Calculated properties

DFT (r2SCAN) gives 4H-SiC (P63mc) with O on 1.56% of the Si sites (7.6×10²⁰ cm⁻³) (periodic array of neutral dopants, site beside 4 C (hexagonal), at the undoped r2SCAN lattice, site symmetry m, no spin-orbit coupling) (remark: not checked against measurements; another form is close in energy, and other methods may prefer it; other states lie between the host-like edges) a calculated bandgap shift upon doping, measured between the host-like band edges of 0.002 eV.
r2SCAN+rVV10 predicts that Pb single atom on defective free-standing 1H-WSe2 monolayer with a four-atom vacancy (1 W + 3 neighbouring Se) cut from the upper side (transition state for permeation through the layer) has an energy penalty for distorting the sheet of 2.30 eV.
harmonic transition-state theory on r2SCAN+rVV10//rev-vdW-DF2 predicts that SiF2N(CH3)2* dissociation to SiFN(CH3)2* + F* over Si-terminated HfSi(210) (lattice constants b < c < a) (remark: the same calculation in rev-vdW-DF2 missed its lab check on barriers) has a base-10 logarithm of the forward reaction rate constant in s⁻¹ at 200 °C of 9.1, a base-10 logarithm of the forward reaction rate constant in s⁻¹ at 300 °C of 9.8, a base-10 logarithm of the forward reaction rate constant in s⁻¹ at 400 °C of 10.3 and a log₁₀(k_−1/s⁻¹), reverse step, per site with θ = 1 for each reacting adsorbate, T = 300 °C of 7.8.
r2SCAN+rVV10 gives the band of the bend of SiH bonded to Ge and two Si (mixed with the wag of PH2 bonded to Ge; 3 modes per cell) at the reacting site after the step PH3(g) → PH2* + H* (at two bonded surface atoms (bare Ge and bare Ge)) on otherwise hydrogen-terminated Si(110) surface (in-plane cell area of 1.3 nm²) (remark: the product may have lower forms) a lower end of the band's harmonic frequency range of 630 cm⁻¹ and a harmonic wavenumber of the highest mode in the band of 636 cm⁻¹.
r2SCAN+rVV10 predicts that one H2O molecule in a-CaMgSi2O6 (at one cell's bottleneck, in a ring of 4 Ca, 1 Si and 5 O atoms, centred 1.83 Å from the nearest atom of the undisturbed glass, closest contact H to O 1.47 Å) (remark: not checked against measurements; a learned potential made the glass; bonds of the glass change; for the intact gas, which may also react with the glass) has a permeation activation energy EP (maximum along the most favorable pathway through the glass, measured from the free gas) of 0.28 eV, a diffusion barrier (highest point on the lowest-barrier path through the glass, relative to the lowest-energy site) of 1.34 eV and a ZPE correction to the permeation barrier of 0.12 eV.
rev-vdW-DF2 gives the band of the bend of OH bonded to two Hf (the 3rd highest in wavenumber of 5 such; one mode per cell) at the reacting site before the step O-H* + MoO2Cl2 → O-MoO2Cl* + HCl on a-HfO2 (6.7 OH/nm²) (in-plane cell area of 1.2 nm²) (remark: such values missed their lab check in r2SCAN+rVV10; one small patch, and a learned potential made the glass) a harmonic wavenumber of 742 cm⁻¹.
r2SCAN ΔSCF on r2SCAN+rVV10 geometries gives a surface Ga atom (bonded to 4 N, and to Al of the adsorbate; 1.1 Å below the adsorbate-free surface's top heavy atom) beside reacted AlEt3 (split into C2H5Al (on Ga and N) and 2 × C2H5 (on Ga)) on pristine GaN(10-10) (coverage 1.01 × 10¹⁴ cm⁻²) (remark: its lab check passed, but had no case like this; its calibration, in a metal, may not carry over; other products may be lower) a binding energy Eb of the gallium 2p3/2 level with respect to the vacuum level of the surface without adsorbates (calibrated to one measured line) of 1121.77 eV.
r2SCAN+rVV10//rev-vdW-DF2 predicts that Zr(CH2)(CH3)* splitting into Zr(CH3)* and CH2* on the (110) facet of D0₂₃-ZrAl3, Al-terminated (remark: this method puts whole depositions too far uphill) has an energy change of the surface reaction, each species adsorbed on its own of 0.26 eV.
CCSD(T)//ωB97X-D3(BJ) gives gaseous FeBr(CO)3 (name: bromotricarbonyliron) (remark: not checked against measurements; spin-contaminated) a vertical photodetachment energy of the anion of 3.12 eV.
r2SCAN+rVV10 predicts that ferroelectric orthorhombic (Pca2_1) Hf0.5Zr0.5O2(111) sandwiched between short-circuited Rh(111) electrodes (6 cation planes thick, ordered alloy, fcc Rh strained to fit the film, abrupt single-domain model, polarization counted from cubic fluorite, with 1/2 O removed and 1/2 N added for each outermost cation at its top interface) (remark: not checked against measurements; such voltages were far off in lab checks, mostly with the wrong sign) has a top-minus-bottom electron barrier asymmetry at D = 0, expressed as a voltage of -0.29 V.
DFT (r2SCAN) predicts that an In atom (bonded to 5 O; 3.46 Å from the defect) at an O vacancy (charge +2; the missing O was bonded to 3 In and 1 Ga; nearest metals Ga at 2.0 Å, In at 2.3 Å, In at 2.4 Å, In at 2.9 Å and In at 3.5 Å) in a-In–Ga–Zn–O with cation ratio In:Ga:Zn = 10:1:1 (remark: such values missed their lab check, which had only other elements; a learned potential made the glass; includes a lasting rearrangement of the glass) has a ¹¹⁵In C_Q of -210 MHz and an asymmetry ηQ of the quadrupole coupling tensor of 0.55.
rev-vdW-DF2 gives an ordered monolayer of the silanetriol C11H27NO3Si (O-H* + R-Si(OH)3 → O-Si(OH)2R* + H2O, R = 11-aminoundecyl) on (0001) face of beta-Si3N4 covered with 6.0 OH and 6.0 NH per nm² (grafting density 2 molecules/nm², 1 per simulation cell) (remark: this kind of calculation missed its lab check; such tilts were far too large; the silanes aren't cross-linked) a tail-group tilt (from surface normal) of 70 deg.
PBEsol on HSE06 geometries predicts that a defect pair of a Si-for-Ga substitution and a missing P atom in zinc-blende gallium monophosphide [F-43m] (charge +1, spin 1/2, about Cs symmetry, nucleus: P with 4 Ga at 2.35 to 2.38 Å, 5.89 Å from the atom with the most spin, mean of 2 alike) (remark: this charge is never the stable one; the isotropic part lacks core polarization; in a test radical the isotropic part was over 25% off the all-electron value) has an A_iso(³¹P) of 76.4 MHz and a dipolar ³¹P hyperfine coupling T (A∥ = A_iso + 2T) of 13.6 MHz.
DFT (r2SCAN) gives an In-for-Os substitution in cubic OsAl [Pm-3m] (element-rich limits at μi = μi(pure element) or where a vacancy formation energy reaches zero, other compounds neglected) (remark: not checked against measurements) a solution energy of In under Os-rich conditions, relative to bulk In of 1.09 eV and a solution energy of In under Al-rich conditions, relative to bulk In of 0.20 eV.
TASK on r2SCAN geometries gives InAlP2, P-4m2 phase, with 6.25% of P replaced by O (1.4 × 10^21 cm^-3) (periodically doped ordered alloy, neutral impurities, r2SCAN cell parameters from before doping, excluding SOC) (remark: not checked against measurements) a calculated average energy above EV of the second-lowest minority-spin defect band in the gap of 2.79 eV, a calculated lower edge of the second-lowest minority-spin impurity band in the band gap relative to the VBM of 2.46 eV, a calculated E_top − E_VBM of the second-lowest minority-spin impurity band in the gap of 3.01 eV, a filling of the second-lowest minority-spin impurity band in the gap of 0.0 %, a localisation on O of the second-lowest minority-spin in-gap impurity band of 2 % and a neighbor-atom character around O of the second-lowest in-gap impurity band in the minority-spin channel of 44 %.
DFT (r2SCAN) predicts that Ni on In's site at the In core of the perfect 60° dislocation in InP [F-43m] (Burgers vector 1/2⟨110⟩, line along ⟨110⟩, glide plane (111), core structure: glide set, with a 5/7 ring and a single period, one defect per 16.7 Å of line) (remark: this method missed its lab check in Si) has a defect–dislocation binding energy at EF = EV + 0.22 eV, positive for attraction of 0.85 eV and a defect–dislocation binding energy at EF = EV + 0.89 eV, positive for attraction of 0.60 eV.
r2SCAN+rVV10 predicts that the ligand transfer F* + SiHCl(CH3)2 → Cl* + SiHF(CH3)2, which hands Cl to a top Zn atom (originally bonded to 4 F and 1 O) on fluorinated ZnO(10-10) in the wurtzite structure, 11.9×10¹⁴ F/cm² (surface area of 1.34 nm² per cell) (remark: not checked against measurements; the surface is metastable, as it has a lower form) has a lowest bound-state energy found, referenced to the separated reactants of -1.66 eV and a ΔEr from the lowest-energy bound state found to the separated products of 0.73 eV.
r2SCAN on r2SCAN+rVV10 geometries gives a Br atom (bonded to Ti, and to 3 Mo of the surface; one of 2 alike) of intact adsorbed TiBr4 on clean Mo(110) surface (coverage 0.89 × 10¹⁴ cm⁻²) (remark: partly dissociated, with a bond stretched by over 18%; at best metastable, as a reacted form is lower) a Q_Bader of Br (ground state) of -0.60 e, a Br Bader charge (core-hole state, incl. hole charge) of -0.10 e and a change in adsorbate Bader electron population from the ground state to the core-hole state (overestimates electron transfer) of 0.61.
HSE06 on r2SCAN geometries predicts that an O atom (neighbours Zn at 1.88 Å (which has 4 O), In at 2.10 Å (5 O), In at 2.14 Å (6 O); 2.38 Å from the defect) at an O vacancy with one H 3.4 Å away (charge -1; as H on metal; the missing O was bonded to 2 In, 1 Ga and 1 Zn; the metals nearest to the vacant site are In at 1.9 Å, In at 1.9 Å, In at 2.5 Å, Zn at 2.5 Å and Ga at 3.3 Å) in amorphous In-Ga-Zn oxide (In:Ga:Zn = 3:1:1) (remark: such values missed their lab check; a learned potential made the glass; metals trap two of the electrons, and in HSE06 such forms are almost never as stable as charge +1) has a C_Q (e²qQ/h) of ¹⁷O of 5.75 MHz and an asymmetry ηQ of the quadrupole coupling tensor of 0.39.
r2SCAN+rVV10 predicts that a C atom (bonded to 3 F and I) of intact adsorbed CF3I on bare Cu(111) (coverage 1.14 per nm²) has a C–F bond length of 1.33 Å, a C–I bond length of 2.32 Å and a vertical distance above the highest heavy atom of the adsorbate-free surface of 3.6 Å.
LAK on r2SCAN geometries predicts that a Zn atom (bonded to 4 O; 3.74 Å from the defect) at an O vacancy (charge +2; the missing O was bonded to 1 Ga and 3 Zn; nearest metals Zn at 1.8 Å, Zn at 2.1 Å, Zn at 2.3 Å, Ga at 2.5 Å and Zn at 3.2 Å) in amorphous oxide of Ga and Zn in the atomic ratio 1:5 (remark: such values missed their lab check; a learned potential made the glass) has a nuclear quadrupole coupling constant C_Q of ⁶⁷Zn of 16.1 MHz.
ωB97M-V//ωB97X-D3(BJ) gives the gas-phase dissociation ZrCl2(NMe2)2⁺ → ZrCl2(NMe2) + NMe2⁺ (rearranged) (remark: not checked against measurements) an energy change on dissociation at 0 K of 1.68 eV.
B3LYP-D4/C-PCM with 12 explicit outer waters gives [Hf(C5H7NO4)(OH)2(H2O)2] in water (pentagonal bipyramidal, singlet, ligand bound by 1 amine N and 2 carboxyl O; ligand, in any protonation state: L-glutamate) an avg. d(Hf–O_carboxyl) of 2.163 Å, a dav(Hf–N_amine) of 2.389 Å, a mean bond length ⟨Hf–OH⟩ of 2.066 Å, an average Hf–OH₂ bond length of 2.247 Å, a number of H-bonds donated to outer-shell waters of 6 and a total number of HBs accepted from the outer solvating waters of 7.
r2SCAN molecular dynamics gives the recoil ejection of O from the surface of unterminated α-Al2O3(0001) (single trajectory, 15.08 eV given to the O 0.14 Å lower than the top atom of the slab (3 O-Al bonds to the surface), directed 50° off the outward normal along a random unobstructed azimuth, 1.37 nm² lateral cell, 0 K) a mag. moment on the O (atomic spheres, 52.49 fs) of 1.28 μ_B, a mag. moment on the O (atomic spheres, 61.26 fs) of 1.31 μ_B and a mag. moment on the O (atomic spheres, 71.9 fs) of 1.32 μ_B.